DFT results

Task: estimate the SOGGA11 result for Sr₂ZrPbO₆ [C2/m].
Answer: calculated band gap Eg 2.57 eV

Q: What does GGA-PBEsol give for K₂HgSe₂ [C2/m]?
A: The calculated band gap Eg is 1.53 eV.

Q: What does OFR2 give for Nb2GeSe2 [R-3m] (-3.6% uniaxial strain along [1-100])?
A: The calculated band gap Eg is 0.00 eV.

Task: estimate the HSE06 hybrid DFT result for NaAg₃HfS₄ [P4̄2m].
Answer: calculated band gap Eg 2.07 eV

Q: What does HSE06 hybrid DFT give for Tl₂Cu₂ZrSe₄ [C2/m]?
A: The calculated band gap Eg is 0.83 eV.

Task: estimate the GGA-PBEsol result for FePt₂Ni [P4/mmm] (uniaxially strained by +1% along [100]).
Answer: calculated band gap Eg 0.00 eV

Q: What does mBJ give for Nb₂SbO₇F [Cmmm] ((001) in-plane biaxial strain of -3%)?
A: The calculated band gap Eg is 2.82 eV.

Q: What does HSE06 hybrid DFT give for Rb₅RhSeO₂ [P4/mmm]?
A: The calculated band gap Eg is 2.49 eV.

Task: estimate the HSE06 hybrid DFT result for MgHg2Zn3Te6 [P3m1] (-3.6% biaxial strain in the (10-10) plane).
Answer: calculated band gap Eg 1.11 eV

Q: What does HSE06 hybrid DFT give for Cu3GaTe4 [I-42m]?
A: The calculated band gap Eg is 0.00 eV.

Task: estimate the MS-B86bl result for TiPdZn₆ [C2/m].
Answer: calculated band gap Eg 0.00 eV

Q: What does SCAN+rVV10 give for Au₂InPd₇Sn₂ [Cm] (at the lattice parameters of Au₂AgPd₇Sn₂)?
A: The calculated band gap Eg is 0.00 eV.